| compound | symmetry | system | functional | mean outward shift of the defect site's first shell of neighbours [Å] | largest shift of a host atom [Å] |
|---|---|---|---|---|---|
| La$_{2}$Pt$_{4}$InSi$_{3}$ | P$\bar{4}$m2 | neutral In-on-Pt antisite (site 2 of 3), simulation box of 30 atoms | DFT-r2SCAN | 0.179 | 0.184 |
| ordered In$_{0.125}$Al$_{0.875}$P$_{0.125}$As$_{0.875}$ | Cm | neutral As vacancy (site 1 of 5), simulation box of 32 atoms | DFT-r2SCAN | -0.119 | 0.458 |
| Hf$_{2}$TaS$_{3}$Se$_{3}$ | P3m1 | neutral S-on-Hf antisite (site 1 of 2), simulation box of 36 atoms | r²SCAN+D3(BJ) | -0.006 | 0.185 |
| Ca2Pt3CuAl4 | P-4m2 | neutral Al vacancy (site 1 of 3), 30-atom cell | DFT-r2SCAN | -0.007 | 0.106 |
| Mg12AuIn3 | P4/mmm | neutral Mg vacancy (site 2 of 5), 32-atom cell | DFT-r2SCAN | -0.039 | 0.064 |
| IrCo$_{3}$Ag$_{3}$Cu | P$\bar{4}$m2 | neutral Ag-on-Ir antisite, simulation box of 32 atoms | DFT-PBEsol | 0.037 | 0.118 |
| TiSnTaS$_{6}$ | Cm | neutral S vacancy (next to 1 Ta and 2 Ti), simulation box of 27 atoms | r²SCAN+D3(BJ) | 0.393 | 0.467 |
| Sc3PdAg3O8 | C2/m | neutral Ag vacancy (site 2 of 2), 30-atom cell | DFT-r2SCAN | 0.062 | 0.281 |